Calculated properties

DFT-LDA predicts that Ga4N3As (Cm, monoclinic) (remark: doubtful: it includes the strain energy of another functional's geometry) has a formation enthalpy of -0.39 eV per atom.
r2SCAN+SOC gives La2Cd3Ga2 (C2/m, monoclinic) (remark: doubtful: it includes the strain energy of another functional's geometry) a formation enthalpy of -0.48 eV per atom.
r2SCAN meta-GGA predicts that CaPb4S5 (Immm, orthorhombic) has a formation enthalpy of -1.02 eV per atom.
DFT (PBEsol) gives La4Hf2TiO12 (R-3, rhombohedral) a formation enthalpy of -3.57 eV per atom.
DFT (PBEsol) predicts that Ba4Se3Te (I4/mmm, tetragonal) has a formation enthalpy of -1.96 eV per atom.
r2SCAN meta-GGA predicts that Ca2Co4Ge3P (P4mm, tetragonal) has a formation enthalpy of -0.53 eV per atom.
MS2 gives Al4Si2SeS (I-4, tetragonal) a formation enthalpy of -0.42 eV per atom.
vdW-DF-cx predicts that Mg4CdHg5Te10 (C2, monoclinic) (remark: doubtful: it includes the strain energy of another functional's geometry) has a formation enthalpy of -0.42 eV per atom.
HSE06 hybrid DFT gives KNaTa2O6 (P4/mmm, tetragonal) (remark: doubtful: two programs disagree under PBEsol) a formation enthalpy of -2.76 eV per atom.
vdW-DF3-opt1 predicts that Ti5Te4 (I4/m, tetragonal) (remark: doubtful: it includes the strain energy of another functional's geometry) has a formation enthalpy of -0.72 eV per atom.
PET-MAD-S 1.6 (machine-learned potential) predicts that Sn5CdSe6 (C2/m, monoclinic) has a formation enthalpy of -0.45 eV per atom.
r2SCAN meta-GGA predicts that Ru2CoCu (P-6m2, hexagonal) has a formation enthalpy of 0.25 eV per atom.